DFT results

When Se substituting for As in SrCu4As2 (R-3m) (1 in 8) is calculated with r2SCAN+D3(BJ), the density of states within about 0.4 eV of the Fermi level is 0.198 states/eV per atom.

We ran r2SCAN meta-GGA on Al (Fm-3m) and found that its density of states within about 0.4 eV of the Fermi level is 0.379 states/eV per atom.

When substitutional tin (site 2 of 2) in hexagonal In (P63/mmc, no. 194) (6.25% Sn substitution) is calculated with DFT (PBE), the density of states within about 0.4 eV of the Fermi level is 0.463 states/eV per atom.

When a nitrogen substitutional on oxygen in α-OSn (biaxial ε∥ = +1.2% on (001), 12.5% N) is calculated with PBE+D3(BJ), the density of states within about 0.4 eV of the Fermi level is 0.134 states/eV per atom.

When tetragonal N2TiZr (P4/mmm, no. 123) is calculated with DFT (PBE), the density of states within about 0.4 eV of the Fermi level is 0.400 states/eV per atom.

When monoclinic Ge8MoNiTiW (Pm, no. 6) is calculated with DFT (PBE), the density of states within about 0.4 eV of the Fermi level is 0.359 states/eV per atom and the energy of mixing from TiMo2NiGe8 and TiW2NiGe8 in the Pm structure is 0.758 meV/atom.

When a titanium substitutional on vanadium in L12 Pt3V (12.5% Ti substitution) is calculated with DFT-LDA, the density of states within about 0.4 eV of the Fermi level is 1.027 states/eV per atom, the spin polarisation near the Fermi level is 58.81 %, the net spin moment of the cell is 8.802 μB and the largest spin moment on one atom is 1.314 μB.

When monoclinic Mo4Se3Te5 (Pm, no. 6) is calculated with rVV10, the density of states within about 0.4 eV of the Fermi level is 0.368 states/eV per atom.

We ran PBE+D3(BJ) on substitutional tin in hexagonal Tl (P63/mmc, no. 194) (1/36 substitution) and found that its density of states within about 0.4 eV of the Fermi level is 0.414 states/eV per atom.

We ran optB88-vdW on a neutral tantalum vacancy defect in trigonal MoS3SeTa (P3m1, no. 156) (periodic cell with 24 atoms) and found that its density of states within about 0.4 eV of the Fermi level is 0.201 states/eV per atom.

We ran r2SCAN+rVV10 on orthorhombic Mo3ReS8 (Pmm2, no. 25) and found that its density of states within about 0.4 eV of the Fermi level is 0.233 states/eV per atom.

We ran DFT (PBE) on Al substituting for Si (5-fold site) in SrHg2Si2 (Imm2) (under -1.2% of biaxial strain in the (001) plane (on the ordered crystal's own axes), 12.5% Al) and found that its density of states within about 0.4 eV of the Fermi level is 0.314 states/eV per atom.

We ran DFT (PBE) on an iron substitutional on aluminum in hexagonal AlC2Ta3 (P63/mmc, no. 194) (25% Fe substitution) and found that its density of states within about 0.4 eV of the Fermi level is 0.315 states/eV per atom, its spin polarisation near the Fermi level is 1.16 %, its net spin moment of the cell is 1.677 μB and its largest spin moment on one atom is 1.702 μB.

When HfZr4CN4 (R3m) is calculated with DFT (PBEsol), the density of states within about 0.4 eV of the Fermi level is 0.300 states/eV per atom.

When hexagonal GaTi2 (P63/mmc, no. 194) is calculated with DFT (PBEsol), the density of states within about 0.4 eV of the Fermi level is 1.067 states/eV per atom.

We ran DFT (PBE) on a neutral native zirconium interstitial in hexagonal Hf2PbZr3 (P-6m2, no. 187) (periodic cell with 24 atoms) and found that its density of states within about 0.4 eV of the Fermi level is 0.905 states/eV per atom.

We ran DFT (PBEsol) on tetragonal As2CsFe2 (I4/mmm, no. 139) and found that its density of states within about 0.4 eV of the Fermi level is 0.797 states/eV per atom, its spin polarisation near the Fermi level is -58.16 % and its largest spin moment on one atom is 0.871 μB.

We ran r2SCAN meta-GGA on C15 HfZn2 (Fd-3m) (remark: doubtful) and found that its density of states within about 0.4 eV of the Fermi level is 0.866 states/eV per atom.

We ran rSCAN on a neutral titanium vacancy defect in cubic C4TiZr3 (Pm-3m, no. 221) (periodic cell with 32 atoms) and found that its density of states within about 0.4 eV of the Fermi level is 0.283 states/eV per atom.

When a nitrogen substitutional on carbon in tetragonal C2FTi3 (P-4m2, no. 115) (12.5% N substitution) is calculated with DFT-LDA, the density of states within about 0.4 eV of the Fermi level is 0.716 states/eV per atom.

We ran optB86b-vdW on monoclinic C5Ge3Si4Sn4 (Pm, no. 6) and found that its density of states within about 0.4 eV of the Fermi level is 0.143 states/eV per atom.

When a hafnium substitutional on niobium in hexagonal N2NbTa (P-6m2, no. 187) (1/9 substitution) is calculated with DFT (PBE) (remark: doubtful), the density of states within about 0.4 eV of the Fermi level is 0.162 states/eV per atom.

When orthorhombic Mo4P6TaW (Pmm2, no. 25) is calculated with DFT (PBEsol), the density of states within about 0.4 eV of the Fermi level is 0.414 states/eV per atom.

We ran DFT-LDA on Al substituting for Ge (site 2 of 3) in Ti4Ge3Si5 (C2) (1 in 9) and found that its density of states within about 0.4 eV of the Fermi level is 0.394 states/eV per atom.

When an indium substitutional on molybdenum in trigonal C2MoW (P-3m1, no. 164) (11.1% In substitution) is calculated with r2SCAN meta-GGA, the density of states within about 0.4 eV of the Fermi level is 0.314 states/eV per atom.

We ran DFT (PBEsol) on orthorhombic H2TiZr (Pmmm, no. 47) and found that its density of states within about 0.4 eV of the Fermi level is 0.607 states/eV per atom.

We ran PBE+D3 on a neutral bismuth vacancy defect in maldonite (Au2Bi) (periodic cell with 24 atoms) and found that its density of states within about 0.4 eV of the Fermi level is 0.329 states/eV per atom.

We ran r2SCAN meta-GGA on a neutral native antimony interstitial in rhombohedral GeSb2Se4 (R-3m, no. 166) (periodic cell with 28 atoms) and found that its density of states within about 0.4 eV of the Fermi level is 0.401 states/eV per atom.

When SnGe6Si (P3m1) is calculated with DFT (PBE), the density of states within about 0.4 eV of the Fermi level is 0.073 states/eV per atom.

We ran DFT (PBEsol) on a neutral gallium vacancy defect (site 5 of 6) in triclinic AsGa6N3P2 (P1, no. 1) (periodic cell with 24 atoms) and found that its density of states within about 0.4 eV of the Fermi level is 0.131 states/eV per atom.

We ran r2SCAN+rVV10 on monoclinic CrMoSi4 (C2/m, no. 12) and found that its density of states within about 0.4 eV of the Fermi level is 0.105 states/eV per atom.

When a selenium substitutional on bromine in trigonal AsBrCr (P3m1, no. 156) (1/9 substitution) is calculated with DFT-LDA, the density of states within about 0.4 eV of the Fermi level is 0.585 states/eV per atom, the spin polarisation near the Fermi level is 57.21 %, the net spin moment of the cell is 17.79 μB and the largest spin moment on one atom is 2.857 μB.